Computed values

4H-SiC, boron atom occupying a carbon lattice site next to a germanium atom occupying a silicon lattice site, 4H polytype, charge +1, spin 1, on the hexagonal site of Si and the quasi-cubic site of C, about C1 symmetry, nucleus: C with 3 Si at 1.88 to 1.89 Å and 1 Ge at 1.96 Å, 3.18 Å from the atom with the most spin / hybrid DFT (HSE06) (remark: the ground state is unsure) / isotropic ¹³C hyperfine coupling a: 5.54 MHz / axial ¹³C hyperfine coupling b (A∥ = a + 2b): 5.54 MHz / net spin on the atom (in its Voronoi cell): 0.119 electrons / net s spin on the atom (in its PAW sphere): 0.004 electrons / net p spin on the atom (in its PAW sphere): 0.072 electrons
diamond (C), mercury substitutional, charge +1, spin 3/2, about Td symmetry, nucleus: C with 4 C at 1.54 to 1.56 Å, 2.56 Å from the atom with the most spin, mean of 12 alike / PBEsol on HSE06 geometries / isotropic ¹³C hyperfine coupling a: 2.66 MHz / axial ¹³C hyperfine coupling b (A∥ = a + 2b): -0.35 MHz / net spin on the atom (in its Voronoi cell): 0.014 electrons